Calculated properties

Formula; Space group; System; Functional; Remark; Result
Ag3CuRb2Fr2Te4; Cm, monoclinic; -; PET-MAD-S 1.6 (machine-learned potential); -; incompressibility 25 GPa
La4O; Pm-3m, cubic; -1.6% equibiaxial strain in (110); r²SCAN+D4; -; "electronic density of states near the Fermi level (within about 0.2 eV) 1.036 states/eV per atom; ΔE vs. the undeformed cell 4.549 meV/atom; average in-plane stress (σxx + σyy)/2 (tensile > 0) -1.655 GPa"
SmLa2O4Br; P4/mmm; -; MACE-MPA-0 (machine-learned potential); without LO-TO splitting; maximum zone-center phonon frequency (no LO-TO splitting) 522 cm-1
Ti6Ta3ZrHf2; Cmmm, orthorhombic; -; r²SCAN+rVV10; -; cell volume per atom 18.6 Å^3/atom